Calculated properties

Formula	Case	Method	Remark	log10 of the surface reaction rate constant relative to the adsorbed state, k in s⁻¹, T = 250 °C
methylated amorphous SiO2 (a model of SiOCH), with 2.8 Si-CH3 and 1.4 OH per nm², carrying the product of O-H* + Ru(C6H6)(chd) → O-Ru(C6H6)(chd·H)*	reaction Ru(C6H6)(chd·H)* + H2 → RuH(C6H6)(chd·H)* + H* (with that H on an atom that held the fragment), 1.45 nm² slab cell, gas phase at 10 Pa	transition-state theory on optB88-vdW//r²SCAN+rVV10	not checked against measurements; a lower path may exist; one patch of a glass that a learned potential made; the slab may have a lower form; with estimated vibrations	-1.4
amorphous Si3N4 with 4.3 F and 4.3 NH per nm²	reaction F* + aniline → NHPh* + HF, 1.16 nm² cell, gas at 10 Pa	transition-state theory on optB88-vdW//r²SCAN+rVV10	r2SCAN+rVV10 missed its lab check on sticking probabilities; its edge-sharing tetrahedra may be unusually reactive; one patch of a glass that a learned potential made; the slab has a lower form; with estimated vibrations	-1.2
a-Al2O3 with an OH site density of 7.2 sites/nm²	reaction O-[C4H12NSi]* + AlMe2(OiPr) → O-AlMe(OiPr)* + [C4H12NSi]Me (AlMe2(OiPr) = isopropoxodimethylaluminium) at a full inhibitor layer of bis(dimethylamino)dimethylsilane (bound by SiMe2(NMe2)2 + H* → SiC4H12N* + C2H7N; 1.8 per nm²), 1.11 nm² slab cell, gas phase at 10 Pa	transition-state theory on ωB97M-V//r²SCAN+rVV10	not checked against measurements; one patch of a glass that a learned potential made; the slab has a lower form; with estimated vibrations	-12.4
a-HfO2 with an OH site density of 6.7 sites/nm²	reaction O-[C4H12NSi]* + HfCpCl3 → O-Hf(C5H5)Cl2* + [C4H12NSi]Cl (HfCpCl3 = trichloro(cyclopentadienyl)hafnium) at a full inhibitor layer of bis(dimethylamino)dimethylsilane (bound by SiMe2(NMe2)2 + H* → SiC4H12N* + C2H7N; 1.7 per nm²), less one molecule per cell,, 1.19 nm² slab cell, gas phase at 10 Pa	transition-state theory on HSE06-D3(BJ)//r²SCAN+rVV10	not checked against measurements; one patch of a glass that a learned potential made; with estimated vibrations	-12.6